Calculated properties

compound	space group	theory	valence-band spin splitting [meV]	VB spin-splitting coefficient α [eV Å]	conduction-band spin splitting [meV]	spin-splitting parameter α of the conduction band [eV Å]
orthorhombic Ca₂PF	Pmmn	r2SCAN + SOC	0.00	0.00	0.00	0.00